Within HSE, Hf2MnRh (P4/mmm) (+0.8% uniaxial strain along [110]) is found to have an average volume per atom of 16.4 Å³/atom.
RhCoIr<sub>2</sub>Ba<sub>2</sub>B<sub>4</sub> (C222) was studied in PET-OMat-S (machine-learned potential) (remark: without LO-TO splitting), where its highest-frequency Γ mode without LO–TO splitting equals 714 cm^-1.